- HfTiSi in P4/nmm, No. 129, (100)-oriented surface, 11.2 Å thick layer: AM05 vacuum work function 3.4 eV
- Sn2Ge5 in P-1, No. 2, Si_Ge (site 2 of 5), 1/20 substitution: OFR2 electronic density of states near the Fermi level (within about 0.4 eV) 0.068 states/eV per atom
- rutile-type CaCl2, (101)-oriented surface, 3.5 Å thick layer: r2SCAN+D3(BJ) electron affinity χ 1.8 eV
- Ba6FeCoC8 in P-1: PET-OMat-S (machine-learned potential) bulk elastic modulus 38 GPa
- BaO in F-43m, No. 216: HSE06 theoretical band gap 3.6 eV; vs experimental value: BaO (rocksalt, Fm-3m): band gap = 4.0 eV
- Ti2Cu3Al in P63/mmc, No. 194, Al_Ti^{0}, 36-atom supercell, referenced to the pure elements: PET-OMat-S (machine-learned potential) E_form -0.2 eV
- HfAuAg in P4/nmm, No. 129, (100)-oriented surface, 10.3 Å thick layer: PET-OMAD-S (machine-learned potential) γ_surf 1.7 J/m²
- NbW2Mo3 in Cmmm, No. 65, (100)-oriented surface, 9.0 Å thick layer: r²SCAN average distance from each atom to its closest neighbor 2.668 angstrom, slab thickness between the outermost nuclei 6.901 angstrom, smallest interatomic separation 2.643 angstrom
- SrRhAuGa2 in Cmme, Pd substituting for Rh, 1 in 6: GGA-PBEsol electronic density of states near the Fermi level (within about 0.4 eV) 0.417 states/eV per atom
- HfTi3Cu2 in P4mm: HSE06 (remark: doubtful: it includes the strain energy of another functional's geometry) formation energy per atom -0.1 eV per atom
- FeIn2Se4 in I-42m, No. 121, Zn_Fe, 1/5 substitution: GGA-PBEsol substitution energy E_sub -1.5 eV
- Zr3Al2O in P4132: GGA-PBEsol bulk elastic modulus 145 GPa
- TiNb2Mo4Al in R-3m, No. 166: SCAN+rVV10 theoretical band gap 0.0 eV
- CoPt2 in I41/amd, No. 141: GGA-PBEsol formation energy per atom -0.1 eV per atom
- LaTaO4 in I41/a, No. 88, (101)-oriented surface, 9.7 Å thick layer: vdW-DF-C09 VBM depth below vacuum 5.2 eV
- CaCoNi2Ga4 in R-3m, No. 166, (11-20)-oriented surface, 8.0 Å thick layer: MACE-MPA-0 (machine-learned potential) γ_surf 1.1 J/m²